## Ag2SrSe2 (P-3m1)
r²SCAN results
atomic volume: 24.8 Å³/atom